DFT results

* amorphous InGaZnO4 quenched at 270 K/ps, O atom (bonded to 2 In and 1 Zn; 3.16 Å from the defect) at an O vacancy holding one H (charge -1; as H on metal; the missing O was bonded to 2 In and 2 Ga; nearest metals Ga at 1.8 Å, Ga at 2.3 Å, In at 2.5 Å, Zn at 3.4 Å and In at 3.5 Å): LAK on r²SCAN geometries (remark: such values missed their lab check; a learned potential made the glass; the structure isn't a minimum in HSE06; it may ionize in a larger cell; metals trap two of the electrons, and in HSE06 such forms are almost never as stable as charge +1; includes a lasting rearrangement of the glass) C_Q(¹⁷O) 4.83 MHz